crystal & system & method & remark & thermochemical threshold energy at 0 K [eV] \\
\hline
the gas-phase dissociative ionization e⁻ + 2-C5F8 → CF3CF2CCCF2⁺ + F + 2 e⁻ & parent molecule: octafluoro-2-pentyne & r2SCAN-D4//ωB97X-D3(BJ) & - & 13.27 \\
gas-phase dissociative ionization e⁻ + GaMe(OH) → Ga(OH)⁺ + CH3 + 2 e⁻ & - & ωB97M-V//ωB97X-D3(BJ) & not checked against measurements & 10.48 \\
the gas-phase dissociative electron attachment e⁻ + ZnHCl → ZnH + Cl⁻ & - & PBE0-D3(BJ)//ωB97X-D3(BJ) & not checked against measurements & 1.03 \\
SH⁺ + Si(SH)$_3$ + 2e⁻ fragmentation channel of gas-phase Si(SH)$_4$ under electron impact & - & B2GP-PLYP-D3(BJ)//ωB97X-D3(BJ) & not checked against measurements & 13.92 \\
the gas-phase dissociative ionization e⁻ + ZrCl3(OSiMe3) → ZrCl2(OSiMe3) + Cl⁺ + 2 e⁻ & - & B2GP-PLYP-D3(BJ)//ωB97X-D3(BJ) & not checked against measurements & 17.96 \\
gas-phase DI channel e⁻ + TeBr$_4$ → 2e⁻ + TeBr$_3$⁺ + Br & - & ωB97M-V//ωB97X-D3(BJ) & not checked against measurements & 9.27 \\
the gas-phase dissociative ionization e⁻ + MoHCl2 → MoHCl + Cl⁺ + 2 e⁻ & - & CCSD(T)//ωB97X-D3(BJ) & not checked against measurements & 16.82 \\
gas-phase dissociative electron attachment e⁻ + ZnH(SMe) → Zn(SMe)⁻ + H & - & CCSD(T)//ωB97X-D3(BJ) & not checked against measurements & 1.63 \\